Simulation summary

gas-phase reaction PbH → Pb + H
functional: PBE0-D3(BJ)
remark: spin-orbit coupling is treated only roughly
Pb-H distance to the leaving ligand in the reactant: 1.845 Å
total Wiberg-Mayer bond order to the leaving ligand: 0.98
relaxed force constant of the bond that breaks: 153 N/m
Bader charge on the leaving ligand in the reactant: -0.38 e
electronic dissociation energy to unrelaxed fragments: 237 kJ/mol